Simulation summary

* CdGaAlSTe2Se (space group P1): r2SCAN ρ_calc 4.755 g/cc, mean nearest-neighbor separation 2.441 Å, a 5.936 Å, cell length b 6.115 Å, unit-cell parameter c 6.914 Å, mean bond length at the Se site for 3-fold coordination 2.517 Å
* CoNi2Ru intermetallic (space group I4/mmm): r2SCAN ρ_calc 10.36 g/cc, mean nearest-neighbor separation 2.482 Å, a 3.530 Å, unit-cell parameter c 14.27 Å, mean bond length at the Ni site for 12-fold coordination 2.513 Å, mean bond length at the Ru site for 12-fold coordination 2.506 Å